formula, case, theory, remark, result
Al(C2H5)3 adsorbed on Al-terminated θ-CuAl2(001) precovered with 1.1 iPr-amd per nm², "1.83 nm² cell, iPr-amd: N,N'-diisopropylacetamidinate", rev-vdW-DF2, "the surface itself rearranges; the layer rearranges into a higher form than its reference, and a lower one may exist", shortest bond from adsorbate Al to surface Al 2.67 Å; shortest bond from adsorbate C to surface Al 2.29 Å; longest Al-C bond length within the adsorbate 2.16 Å; longest C-C bond length within the adsorbate 1.54 Å
Al(C2H5)Cl adsorbed on the Al-terminated Ni2Al3(10-11) surface, -, rev-vdW-DF2, -, shortest bond from adsorbate Al to surface Al 2.68 Å; shortest bond from adsorbate Cl to surface Al 2.35 Å; Al-C bond length within the adsorbate 1.99 Å; C-H bond length within the adsorbate 1.10 Å; C-C bond length within the adsorbate 1.53 Å; Al-Cl bond length within the adsorbate 2.41 Å